Computed values

At the DFT (r2SCAN) level, hexagonal LiSrPO4 [P6_1] shows a conduction-band Fröhlich electron–phonon coupling constant of 3.20, a conduction-band polaron binding energy of 178 meV, a polaron-renormalized electron effective mass of 1.1 m0 and an averaged LO-phonon energy E_LO of 53 meV.
According to DFT (r2SCAN), triclinic Ag2S2O7 [P-1] has a conduction-band Fröhlich electron–phonon coupling constant of 3.42, a conduction-band polaron binding energy of 119 meV, a polaron-renormalized electron effective mass of 1.1 m0, a Frohlich coupling strength for holes of 11.8 and an averaged LO-phonon energy E_LO of 33 meV.
At the DFT (r2SCAN) level, CuAu-I GaAlAs2 shows a conduction-band Fröhlich electron–phonon coupling constant of 0.134, a conduction-band polaron binding energy of 5.4 meV, a polaron-renormalized electron effective mass of 0.17 m0, a Frohlich coupling strength for holes of 0.224, an E_bind of the hole polaron of 9.0 meV and an averaged LO-phonon energy E_LO of 40 meV.
At the r2SCAN+rVV10 and r2SCAN level, BaCuScTe3 [Cmcm] shows a conduction-band Fröhlich electron–phonon coupling constant of 1.06, a conduction-band polaron binding energy of 23 meV, a polaron-renormalized electron effective mass of 0.71 m0, a Frohlich coupling strength for holes of 0.804, an E_bind of the hole polaron of 17 meV and a m_pol (holes) of 0.37 m0.
At the DFT (r2SCAN) level, orthorhombic SrB2O4 [Pbcn] shows a conduction-band Fröhlich electron–phonon coupling constant of 2.61, a conduction-band polaron binding energy of 162 meV, a polaron-renormalized electron effective mass of 0.90 m0, a Frohlich coupling strength for holes of 6.52 and an averaged LO-phonon energy E_LO of 59 meV.
According to DFT (r2SCAN), SrCa(O2)2 [C2] has a conduction-band Fröhlich electron–phonon coupling constant of 3.92, a conduction-band polaron binding energy of 218 meV, a Frohlich coupling strength for holes of 4.48, an E_bind of the hole polaron of 249 meV and an averaged LO-phonon energy E_LO of 52 meV.
At the r2SCAN+rVV10 and r2SCAN level, CdZn3Te4 [P-43m] shows a conduction-band Fröhlich electron–phonon coupling constant of 0.263, a conduction-band polaron binding energy of 6.3 meV, a polaron-renormalized electron effective mass of 0.12 m0, a Frohlich coupling strength for holes of 0.580, an E_bind of the hole polaron of 14 meV and a m_pol (holes) of 0.64 m0.
At the DFT (r2SCAN) level, orthorhombic RuSi2 [Cmce] shows a conduction-band Fröhlich electron–phonon coupling constant of 0.369, a conduction-band polaron binding energy of 19 meV, a polaron-renormalized electron effective mass of 0.72 m0, a Frohlich coupling strength for holes of 0.189, an E_bind of the hole polaron of 9.8 meV and a m_pol (holes) of 0.19 m0.
At the DFT (r2SCAN) level, K2ZnSi2O6 [C2221] shows a conduction-band Fröhlich electron–phonon coupling constant of 3.40, a conduction-band polaron binding energy of 155 meV, a polaron-renormalized electron effective mass of 0.97 m0 and an averaged LO-phonon energy E_LO of 44 meV.
According to DFT (r2SCAN), double perovskite La2MgGeO6 has a conduction-band Fröhlich electron–phonon coupling constant of 3.89, a conduction-band polaron binding energy of 262 meV, a polaron-renormalized electron effective mass of 4.8 m0 and an averaged LO-phonon energy E_LO of 64 meV.
According to DFT (r2SCAN), monoclinic CsNdP4O12 [P2_1] has a conduction-band Fröhlich electron–phonon coupling constant of 3.73, a conduction-band polaron binding energy of 173 meV, a polaron-renormalized electron effective mass of 1.3 m0 and an averaged LO-phonon energy E_LO of 44 meV.
According to r2SCAN+rVV10 and r2SCAN, tetragonal SmOBr [P4/nmm] has a conduction-band Fröhlich electron–phonon coupling constant of 2.61, a conduction-band polaron binding energy of 100 meV, a polaron-renormalized electron effective mass of 1.2 m0, a Frohlich coupling strength for holes of 4.69, an E_bind of the hole polaron of 188 meV and an averaged LO-phonon energy E_LO of 37 meV.